{"formula": "monoclinic HfTi3Ni3Si5", "sg": "Pm", "case": "neutral vacancy on the Ti sublattice (V_Ti) (next to 4 Ni, 6 Si and 2 Ti), 24-site supercell, all Δμ = 0 relative to the elemental phases", "xc": "r²SCAN", "formation energy [eV]": 2.2}
{"formula": "Ca3HfTi2Ir3Ga3", "sg": "Imm2", "xc": "PBEsol", "atomic volume [Å3/atom]": 17}
{"formula": "tetragonal CeRu4Sn6", "sg": "I-42m", "case": "(001) facet, 4.9 Å thick film", "xc": "N12", "surface energy γ [J/m²]": 1.5}
{"formula": "monoclinic Ce2Ni2Al3Si5", "sg": "Cm", "xc": "HSE06", "theoretical electronic band gap [eV]": 0.0}
{"formula": "triclinic AgBSe2", "sg": "P1", "case": "Sb-on-Se substitution (Sb_Se) (site 2 of 4), 1 out of 16", "xc": "r²SCAN", "remark": "doubtful: differences from other cells or methods may come from unequal k-meshes, smearings or other settings", "highest spin magnetic moment among all atomic sites [μB]": 0.286}
{"formula": "Ba2Pt3ZnSi4", "sg": "P-4m2", "case": "neutral B interstitial, 30-atom cell", "xc": "LDA", "density of states N(E) averaged over approximately E_F ± 0.4 eV [states/eV per atom]": 0.438}
{"formula": "monoclinic ordered SnSe1.5Te0.5", "sg": "Pm", "case": "Sb-on-Sn substitution (Sb_Sn) (next to 5 Se and 1 Te), 1 out of 8", "xc": "vdW-DF-C09", "remark": "doubtful: it includes the strain energy of another functional's geometry", "substitutional energy [eV]": 0.6}
{"formula": "tetragonal CaZn3Ga", "sg": "I4mm", "case": "Sn-on-Ga substitution (Sn_Ga), 1 out of 5", "xc": "HISS", "density of states N(E) averaged over approximately E_F ± 0.4 eV [states/eV per atom]": 0.320}